Calculated properties

La2Pd3AgAl4 (P-4m2, No. 115) / r²SCAN / K_0 99 GPa
Ag2GaTe3 (Cc, No. 9) / r²SCAN+rVV10 / K_0 50 GPa
Mg2Pt3Ga (R-3m, No. 166) / r²SCAN / K_0 154 GPa
TcAl6 (Cmcm, No. 63) / r²SCAN / K_0 117 GPa
CsEuZnSe3 (Cmcm, No. 63) / r²SCAN+rVV10 / K_0 25 GPa
VGaAl (I4/mmm, No. 139) / r²SCAN / K_0 125 GPa
YAu2ZnAl2 (P-3m1, No. 164) / r²SCAN / K_0 103 GPa
(H3O)(HF)F (P21/c) / r²SCAN+rVV10 / K_0 18 GPa
MnIn2F8 (C2/m, No. 12) / r²SCAN+U / K_0 83 GPa
PdGaSb (F-43m, No. 216) / r²SCAN / K_0 99 GPa
ZnSe2O5 (C2/c) / r²SCAN / K_0 52 GPa
V2O3F3 (Cm, No. 8) / r²SCAN+U+rVV10 / K_0 61 GPa
BiIn2GaS6 (P2_1/m, No. 11) / r²SCAN+rVV10 / K_0 42 GPa
ZrTiCo (P4/nmm) / r²SCAN / K_0 142 GPa
SrPdTe (P6_3/mmc, No. 194) / r²SCAN+rVV10 / K_0 62 GPa
Sr4CaS5 (I4/mmm, No. 139) / r²SCAN+rVV10 / K_0 56 GPa
SrNi2Ge (P6_3/mmc, No. 194) / r²SCAN / K_0 80 GPa
NbZn7 (Fm-3m, No. 225) / r²SCAN / K_0 107 GPa
Cd4Te3Se (Pmm2, No. 25) / r²SCAN+rVV10 / K_0 45 GPa
AgCu2GaTe4 (I-42m, No. 121) / r²SCAN+rVV10 / K_0 57 GPa
CsC2O2 (C2/m, No. 12) / r²SCAN / K_0 19 GPa
Ag3Sc3TiS8 (R-3m, No. 166) / r²SCAN / K_0 68 GPa
V5Mo4Fe (P4/mmm, No. 123) / r²SCAN / K_0 212 GPa
Sc6Ru5Sn (Immm, No. 71) / r²SCAN / K_0 139 GPa